Simulation summary

Crystal	Space group	Case	Theory	Remark	Surface energy [J/m²]	expt.
(110) tetragonal LaYGa2 surface	P4/mmm	t_film = 20.5 Å	optB88-vdW	doubtful: it includes the strain energy of another functional's geometry	1.06	-
(001) monoclinic MoSi2O6 surface	C2/c	t_film = 9.7 Å	PBEsol	-	1.58	-
stishovite (silicon(IV) oxide)	-	(100) surface, t_film = 8.4 Å	HSEsol	doubtful: it includes the strain energy of another functional's geometry	1.47	SiO2 (amorphous): mean surface energy 0.259 J/m² (296 K, heat of solution)
(010) orthorhombic gallium(II) oxide surface	Immm	t_film = 4.0 Å	SevenNet-l3i5 (machine-learned potential)	-	0.25	-
(100) monoclinic Au6Ag2Zn3 surface	C2/m	t_film = 13.9 Å	r2SCAN	-	1.03	-
La4CoBi2	I4/mmm	(100) surface, 5.0 Å film	SOGGA	doubtful: it includes the strain energy of another functional's geometry	0.79	-
imiterite (Ag2HgS2)	-	(010) surface, t_film = 7.9 Å	r2SCAN+SOC	doubtful: it includes the strain energy of another functional's geometry	0.50	-
(11-20) hexagonal CsSnSb surface	P63mc	t_film = 6.7 Å	WC	doubtful: it includes the strain energy of another functional's geometry	0.32	-